Computed values

| formula | space group | theory | energy of cohesion [eV per atom] | experiment |
|---|---|---|---|---|
| GeTe | No. 31 | AFQMC | 3.130 | GeTe (R3m): cohesive energy = 589 kJ/mol (heats of formation) |
| wurtzite ZnS | P63mc | AFQMC | 3.229 | ZnS (phase not stated): cohesive energy = 3.18 eV per atom (printed per chemical bond, four bonds per atom pair) |
| ordered KCaAs0.5P0.5 | No. 115 | AFQMC | 2.757 | - |
| Sb2S3 | No. 166 | AFQMC | 3.173 | Sb2S3 (Pnma): cohesive energy = 3.12 eV per atom (heats of formation) |
| Se2Cl | C2/m | AFQMC | 2.295 | - |
| NaH | No. 194 | AFQMC | 1.976 | NaH (Fm-3m): cohesive energy = 1.98 eV per atom |
| BaHN | No. 107 | AFQMC | 3.741 | - |
| TeAsI | No. 156 | AFQMC | 2.353 | - |
| LiMgBN2 | No. 119 | AFQMC | 4.846 | - |
| NaLiMg2B2N4 | C222 | AFQMC | 4.671 | - |
| SrZnAsH | No. 156 | AFQMC | 2.881 | - |
| CdPbF6 | No. 148 | AFQMC | 3.422 | - |